{"compound": "tetragonal LaCuTa2O7Br", "space_group": "No. 123", "method": "r2SCAN", "ΔHf [eV atom⁻¹]": -2.75}